Calculations on Al3NAs2 (P3m1) with PBEsol yield a formation enthalpy of -0.41 eV per atom.
Calculations on monoclinic Hg7SeSTe5 (Cm, #8) with PET-MAD-S 1.6 (machine-learned potential) yield a volume per atom of 33.2 Å³/atom.